HSE06+SOC run on AlAs0.1875P0.8125/GaAs0.625P0.375 on GaP(110) finished: CBM of the second layer relative to the first layer = 0.445 eV, VBM of the first layer relative to the second layer = -0.924 eV, calculated bandgap of the first layer = 1.995 eV, calculated bandgap of the second layer = 1.515 eV
HSE06+SOC run on MgS0.875Te0.125/Cd0.875Mg0.125S0.8125Te0.1875 on InP(001) finished: CBM of the second layer relative to the first layer = -1.197 eV, VBM of the first layer relative to the second layer = -0.423 eV, calculated bandgap of the first layer = 3.386 eV, calculated bandgap of the second layer = 1.766 eV